BeTe [F-43m], -0.5% uniaxial strain along [001] by PET-MAD-S 1.6 (machine-learned potential) -> E_strain 0.011 meV atom⁻¹, stress along the uniaxial loading direction (positive for tension) -0.189 GPa
AlO [Imm2] by DFT-PBEsol (remark: without LO-TO splitting) -> highest Γ-point phonon frequency 700 1/cm
MgSiSe3 [R-3] by MS-PBEl -> ΔEf -0.6 eV per atom
InN₂Sc [R3̄m], at a pressure of 5 GPa by WC -> volume 12 Å³ per atom
Al₅C₃N [P6₃mc], under biaxial strain of +2% in the (0001) plane by DFT-PBEsol -> lowest q = 0 optical phonon frequency ν_opt (minus sign if imaginary) 80.69 1/cm, relative permittivity εr (electronic contribution, averaged over directions) 7.427, mean long-wavelength refractive index 2.725
MnNiPdS₆ [P312] by DFT-HSE06 (remark: not the ground state; doubtful: it includes the strain energy of another functional's geometry) -> ΔEf -0.3 eV per atom
Ge₂MoO₆Si [R3] by rVV10 -> net spin moment 0.2 μB per atom
AsCaGeRu₂ [I4mm], at the lattice parameters of SrRu₂GeAs by DFT-r2SCAN -> ρab (phonon-limited, 300 K) 34.70 μΩ cm, phonon-limited electrical resistivity ρc at 300 K 27.54 μΩ cm, λe-ph 0.368, mean free path of electrons at 300 K 5.415 nm
MoTaW₂ [Immm], at a pressure of 4 GPa by EAM (force field) (remark: without LO-TO splitting) -> highest Γ-point phonon frequency 245 1/cm
AuLi₅O₄ [C2/m] by DFT-r2SCAN -> ΔEf -1.7 eV per atom
HfNb₂Se₅Te [Cm] by r²SCAN+SOC -> density of states within about 0.2 eV of the Fermi energy 0.541 states/eV per atom
Mg2SnTe2Se2 [P2], at 6 GPa by DFT-r2SCAN (remark: without LO-TO splitting) -> highest Γ-point phonon frequency 349 1/cm